Ca2LuCo7P3 (I-4m2, #119) by HSE06 hybrid DFT (remark: doubtful: the cell isn't fully relaxed) -> density of states within about 0.4 eV of the Fermi level 0.183 states/eV per atom, spin polarisation near the Fermi level -18.78 %, largest spin moment on one atom 2.120 μB
TiWS2Se2 (P-3m1, #164), (0001) biaxial strain, ε = +1% by HISS -> density of states within about 0.4 eV of the Fermi level 0.173 states/eV per atom